HfZrO4 (space group P21), Na on Hf's site, an ordered alloy by DD-RSH-CAM (remark: this charge state isn't settled) → distance from the Na atom to its nearest neighbour, O (charge +3) 2.07 Å, displacement of the Na atom from the lattice site (charge +3) 0.64 Å, distance from the Na atom to its nearest neighbour, O (charge +2) 2.13 Å, displacement of the Na atom from the lattice site (charge +2) 0.37 Å, distance from the Na atom to its nearest neighbour, O (charge 0) 2.07 Å, displacement of the Na atom from the lattice site (charge 0) 0.32 Å